Computed values

Task: estimate the ωB97M-V//ωB97X-D3(BJ) result for gaseous RuBr(CO)3 (name: bromotricarbonylruthenium).
Answer: change in cation energy upon geometry optimization from the neutral structure -1.03 eV and energy change of the anion on relaxation from the neutral geometry -0.19 eV

Task: estimate the ωB97M-V//ωB97X-D3(BJ) result for gaseous Te(iPr)Cl (name: chloro(isopropyl)tellurium).
Answer: change in cation energy upon geometry optimization from the neutral structure -0.08 eV and energy change of the anion on relaxation from the neutral geometry -1.15 eV

Task: estimate the ωB97M-V//ωB97X-D3(BJ) result for gaseous Hf(NHMe)4 (name: tetrakis(methylamido)hafnium).
Answer: change in cation energy upon geometry optimization from the neutral structure -0.74 eV

Q: What does ωB97M-V//ωB97X-D3(BJ) give for gaseous PBr3 (name: phosphorus tribromide)?
A: The change in cation energy upon geometry optimization from the neutral structure is -0.54 eV and the energy change of the anion on relaxation from the neutral geometry is -1.35 eV.

Task: estimate the ωB97M-V//ωB97X-D3(BJ) result for gaseous Ge(SH)4 (name: tetrakis(sulfanyl)germane).
Answer: change in cation energy upon geometry optimization from the neutral structure -0.61 eV

Q: What does ωB97M-V//ωB97X-D3(BJ) give for gaseous InMe2(NEtMe) (name: (ethylmethylamido)dimethylindium)?
A: The change in cation energy upon geometry optimization from the neutral structure is -0.50 eV.

Q: What does ωB97M-V//ωB97X-D3(BJ) give for gaseous As(O)H (name: hydridooxoarsenic)?
A: The energy of the rearranged cation relative to the cation at the neutral geometry is -2.08 eV and the energy change of the anion on relaxation from the neutral geometry is -0.12 eV.

Task: estimate the ωB97M-V//ωB97X-D3(BJ) result for gaseous Mn(OH) (name: hydroxomanganese).
Answer: change in cation energy upon geometry optimization from the neutral structure -0.13 eV and energy change of the anion on relaxation from the neutral geometry -0.09 eV

Task: estimate the ωB97M-V//ωB97X-D3(BJ) result for gaseous HfS (name: hafnium monosulfide).
Answer: change in cation energy upon geometry optimization from the neutral structure -0.04 eV and energy change of the anion on relaxation from the neutral geometry -0.10 eV

Task: estimate the ωB97M-V//ωB97X-D3(BJ) result for gaseous IrOCl2 (name: dichlorooxoiridium).
Answer: change in cation energy upon geometry optimization from the neutral structure -0.25 eV and energy change of the anion on relaxation from the neutral geometry -0.54 eV

Task: estimate the ωB97M-V//ωB97X-D3(BJ) result for gaseous BEt (name: ethylboron).
Answer: energy of the rearranged cation relative to the cation at the neutral geometry -0.09 eV

Q: What does ωB97M-V//ωB97X-D3(BJ) give for gaseous COBr2 (name: carbonyl bromide)?
A: The E_cation(relaxed, weakly bound fragments) − E_cation(neutral geometry) is -0.51 eV and the energy change of the anion on relaxation from the neutral geometry is -1.76 eV.

Q: What does ωB97M-V//ωB97X-D3(BJ) give for gaseous Pt(MeCp) (name: (methylcyclopentadienyl)platinum)?
A: The change in cation energy upon geometry optimization from the neutral structure is -0.42 eV and the energy of the rearranged anion minimum relative to the vertically formed anion is -0.29 eV.

Q: What does ωB97M-V//ωB97X-D3(BJ) give for gaseous RuI (name: ruthenium monoiodide)?
A: The change in cation energy upon geometry optimization from the neutral structure is -0.02 eV and the energy change of the anion on relaxation from the neutral geometry is -0.15 eV.

Q: What does ωB97M-V//ωB97X-D3(BJ) give for gaseous TiCl3(StBu) (name: (tert-butanethiolato)trichlorotitanium) (remark: the ion is at best metastable)?
A: The change in cation energy upon geometry optimization from the neutral structure is -0.42 eV.

Q: What does ωB97M-V//ωB97X-D3(BJ) give for gaseous InHBr2 (name: dibromohydridoindium)?
A: The change in cation energy upon geometry optimization from the neutral structure is -0.76 eV and the energy change of the anion on relaxation from the neutral geometry is -1.28 eV.

Q: What does ωB97M-V//ωB97X-D3(BJ) give for gaseous BiCl (name: bismuth monochloride)?
A: The change in cation energy upon geometry optimization from the neutral structure is -0.08 eV and the energy change of the anion on relaxation from the neutral geometry is -0.11 eV.

Task: estimate the ωB97M-V//ωB97X-D3(BJ) result for gaseous Ru(EtCp)(CO) (name: carbonyl(ethylcyclopentadienyl)ruthenium).
Answer: change in cation energy upon geometry optimization from the neutral structure -0.26 eV and energy change of the anion on relaxation from the neutral geometry -0.19 eV

Q: What does ωB97M-V//ωB97X-D3(BJ) give for gaseous GeCl2(OtBu) (name: (tert-butoxo)dichlorogermanium) (remark: the ion is at best metastable)?
A: The change in cation energy upon geometry optimization from the neutral structure is -1.21 eV.

Q: What does ωB97M-V//ωB97X-D3(BJ) give for gaseous SiH2(OtBu) (name: (tert-butoxo)dihydridosilicon)?
A: The change in cation energy upon geometry optimization from the neutral structure is -1.09 eV and the energy change of the anion on relaxation from the neutral geometry is -0.73 eV.

Q: What does ωB97M-V//ωB97X-D3(BJ) give for gaseous Mo(acac) (name: (acetylacetonato)molybdenum) (remark: a ground state's spin is unsure)?
A: The change in cation energy upon geometry optimization from the neutral structure is -0.41 eV.

Task: estimate the ωB97M-V//ωB97X-D3(BJ) result for gaseous Hf(MeCp)Me (name: methyl(methylcyclopentadienyl)hafnium) (remark: spin-contaminated).
Answer: change in cation energy upon geometry optimization from the neutral structure -0.37 eV and energy change of the anion on relaxation from the neutral geometry -0.01 eV

Q: What does ωB97M-V//ωB97X-D3(BJ) give for gaseous Si2H5(NiPr2) (name: (diisopropylamino)disilane)?
A: The change in cation energy upon geometry optimization from the neutral structure is -0.32 eV.

Task: estimate the ωB97M-V//ωB97X-D3(BJ) result for gaseous AlMe2I (name: iododimethylaluminium).
Answer: change in cation energy upon geometry optimization from the neutral structure -0.27 eV